First-principles data

MoFe3 (P63/mmc), neutral Mo-on-Fe antisite, 24-atom cell; GGA-PBEsol; average DOS within approximately ±0.4 eV of the Fermi level: 1.214 states/eV per atom; electron spin polarization in an energy window around EF: -6.20 %; total spin magnetic moment of the cell: 2.702 μB; largest local spin magnetic moment μ_spin: 0.839 μB
Ge2ZrTiO8 (I-4); GGA-PBEsol; maximum phonon frequency at Γ (simulation cell): 771.0 1/cm
Hf3ZnN (Cmcm); GGA-PBE; average DOS within approximately ±0.4 eV of the Fermi level: 0.595 states/eV per atom
Ta2C, slab cut parallel to the (11-20) plane, roughly 8 Å in thickness, outermost Ta sites occupied by Nb; GGA-PBEsol; average DOS within approximately ±0.2 eV of the Fermi level: 0.807 states/eV per atom